Crystal; Case; Functional; Remark; Result
β-Si3N4(0001) with 6.0 NH2 and 6.0 NH per nm²; etch step (*N)2(*NH)Si(NH2) + SF4(g) → (*N)2(*NH)SiF + SF3(NH2)(g) (SF4 replacing NH2), 1.50 nm² cell; HSE06-D3(BJ)//r2SCAN+rVV10; not checked against measurements; "adsorption energy before reaction (negative if bound) -0.54 eV; reaction energy (from the separated reactants to the separated products) -1.41 eV; reaction energy (from the separated reactants to the adsorbed products, before desorption) -2.19 eV; desorption energy of the gaseous product 0.78 eV"
gaseous Mo(PF3)2⁺; sextet, cation of: bis(trifluorophosphine)molybdenum; ωB97X-D3(BJ); a ground state's spin is unsure; zero-point energy 0.569 eV